Compound	Space group	measured	Method	Theoretical band gap [eV]
tetragonal TiNbSb	I4/mmm, tetragonal	-	PBE	0.0
Mg(ClO4)2	I-4m2	-	r2SCAN+rVV10	6.1
Rb2US4	I4/mmm	-	HSE06	1.4
Cs3Rb3Au2(N3)4	C2/m	-	r2SCAN+rVV10	1.1
RbTaO3	Pm-3m	-	HSE06	3.5
monoclinic MgB2O4	C2, monoclinic	-	r2SCAN	5.7
trigonal Cs2PbZnF6	P-3m1, trigonal	-	PBE0	6.4
rhombohedral Ba2BiUO6	R-3, rhombohedral	-	HSE06	3.8
orthorhombic KOs2O6	Amm2, orthorhombic	KOs2O6 (β-pyrochlore, Fd-3m): band gap = 0 eV (a metal, no gap)	PBE	0.0
Rb2SeCl6	Fm-3m	-	HSE06	3.2
tetragonal Cs2CdO2	I4/mmm, tetragonal	-	PBE	1.8
trigonal LiIrS2	P-3m1, trigonal	-	evGW0	2.1